| compound | space group | case | functional | remark | result |
|---|---|---|---|---|---|
| CH₃OH* dissociation to CH₂OH* + H* on CH₂CHCH₂/Ir(211) with 1.8 CH₂CHCH₂ species/nm² | - | periodic surface cell of 1.09 square nanometres | r²SCAN+rVV10//rev-vdW-DF2 | not checked against measurements | reaction energy E_rxn, non-interacting separate adsorbates -0.91 eV |
| α-aluminum(III) oxide | R3̄c, No. 167 | Si_Al-Si_Al complex, charge -1, spin 1/2, about C3 symmetry, nucleus: O with 4 Al at 1.87 to 1.98 Å, 2.69 Å from the atom with the most spin, mean of 3 alike | DD-PBE0 on HSE06 geometries | this charge is never the stable one | isotropic hyperfine parameter a for ¹⁷O -54.5 MHz; ¹⁷O dipolar hyperfine coupling T (A∥ = a_iso + 2T) -7.74 MHz; nuclear quadrupole coupling constant of ¹⁷O 2.28 MHz; Voronoi spin population of the atom 0.063 electrons |